Computed values

We ran HSE06 on the germanium–zinc complex ($\mathrm{Ge_{Al}}$–$\mathrm{Zn_{Al}}$) in α-alumina (charge -1, spin 1/2, about C3 symmetry, nucleus: Al with 6 O at 1.85 to 2.00 Å, 3.56 Å from the atom with the most spin, mean of 3 alike) (remark: this charge is never the stable one; the isotropic part lacks core polarization) and found that its ²⁷Al isotropic hyperfine coupling constant is 3.62 MHz and its ²⁷Al dipolar hyperfine coupling b (A$_∥$ = a$_{iso}$ + 2b) is 0.71 MHz.
When Sn on Al's site in wurtzite AlN (space group P63mc) (charge 0, spin 1/2, about Cs symmetry, nucleus: Al with 4 N at 1.88 to 1.89 Å, 3.06 Å from the atom with the most spin, mean of 2 alike) is calculated with DD-PBE0 on HSE06 geometries (remark: this charge is never the stable one; the isotropic part lacks core polarization), the ²⁷Al isotropic hyperfine coupling constant is -8.02 MHz and the ²⁷Al dipolar hyperfine coupling b (A$_∥$ = a$_{iso}$ + 2b) is 0.27 MHz.